Calculated properties

1. Cu2CdSnTe4 (I-42m): vdW-DF2 cell volume per atom 34.4 Å³ per atom
2. In2NaSbTe2 (I-4m2, no. 119): TM cell volume per atom 36.7 Å³ per atom
3. CGePbSi8Sn (P1, no. 1): DFT (PBEsol) cell volume per atom 20.4 Å³ per atom
4. Al2SeS (R3m): PET-MAD-S 1.6+D3(BJ) (machine-learned potential) cell volume per atom 23.4 Å³ per atom